DFT results

MgAgSb (F-43m), (110) face, slab thickness = 4.6 Å / r2SCAN meta-GGA / density of states N(E) averaged over approximately EF ± 0.2 eV: 0.087 states/eV per atom
Sb4AsPS4 (Cm) / DFT (PBEsol) / a-axis lattice constant: 10.51 Å / b: 3.926 Å / unit-cell parameter c: 12.11 Å / density: 5.256 g/cm3 / mean nearest-neighbour (NN) spacing: 2.462 Å / lattice parameter β (conventional cell): 114.2 °
GaAl3PAs3 (R3m), neutral point defect Al_P, 32-atom host supercell, chemical potentials taken from the elemental phases / DFT (PBEsol) (remark: doubtful: it includes the strain energy of another functional's geometry) / energy of formation: 2.9 eV
ScInGa2N4 (P1) / PET-MAD-S 1.6 (machine-learned potential) / mixing energy relative to InGaN2 and ScGaN2 in the Cm structure: 14.62 meV atom⁻¹
Si8CGe7 (Amm2), Sb substituting for Ge (site 2 of 4), 7.14% Sb / GFN1-xTB (tight binding) / density of states N(E) averaged over approximately EF ± 0.4 eV: 0.104 states/eV per atom
Cd4Se3S (P-43m) / SCAN / calculated band gap Eg: 1.1 eV
In3Al3P2Sb4 (Cm) / PET-OMat-S (machine-learned potential) / bulk modulus B0: 47 GPa
Cu2Al3 (P-3m1), Au substituting for Cu, 1 in 12 / r2SCAN meta-GGA / substitution energy E_sub: -0.3 eV